[HSE06 on r2SCAN geometries] amorphous InGaZnO4 of low density (4.75 g/cm³), O atom (of a hydroxyl; neighbours Ga at 1.97 Å (which has 4 O), In at 2.14 Å (5 O), Zn at 2.47 Å (4 O); H at 0.981 Å; 0.98 Å from the defect) at interstitial H (charge +1; as a hydroxyl; nearest metals Ga at 2.4 Å, In at 2.7 Å, Zn at 2.9 Å, In at 2.9 Å and Zn at 3.2 Å) (remark: such values missed their lab check; a learned potential made the glass; the sign means little, as η is near 1): quadrupole coupling C_Q of ¹⁷O = 6.61 MHz, field-gradient asymmetry η = 0.78